DFT results

freestanding Hf₀.₅Zr₀.₅O₂ membrane with (011) faces and 8 cation layers, derived from the polar oIII polymorph (Pca2_1), polarized along c, alternating planes of hafnium and zirconium, 2 oxygen per 37 Å² of each face exchanged for 2 fluorine apiece / one-shot HSE06 on r²SCAN+rVV10 orbitals and geometries (remark: this method missed its lab check; the k-mesh can miss a band edge) / ionisation potential from the bulk valence band maximum at the positively polarised face 9.57 eV / ionisation potential from the bulk valence band maximum at the negatively polarised face 11.23 eV
free-standing (100) slab of nonpolar orthorhombic (Pbcn) HfO₂ with 6 cation layers, indexed with a = 4.9 Å, b = 5.7 Å, c = 5.2 Å, clean slab biaxially strained by +1.5% / r²SCAN+rVV10 (remark: not checked against measurements; the k-mesh can miss a band edge) / ionisation energy I (mean of top and bottom faces) 7.79 eV / average electron affinity (EA) of the top and bottom surfaces 3.08 eV / computed electronic band gap (counting any surface states) 4.7 eV
free-standing ZrO₂ slab (parent phase: tetragonal P42/nmc, orientation: (112), cation layers: 8), Miller indices based on a 3.6 × 3.6 × 5.2 Å unit cell, replacement of 3 O with 2 N, 1 such per 37 Å² cell on each surface / one-shot HSE06 on r²SCAN+rVV10 orbitals and geometries (remark: not checked against measurements; it may have no barrier to the lower form; only metastable; the k-mesh can miss a band edge) / ionisation energy on the higher-vacuum-level side 5.98 eV / surface ionization potential on the side where the vacuum level lies lower 5.80 eV / E_vac − E_CBM at the surface with the higher vacuum level 1.39 eV / electron affinity (EA) on the lower-vacuum-level side 1.21 eV / computed electronic band gap (counting any surface states) 4.6 eV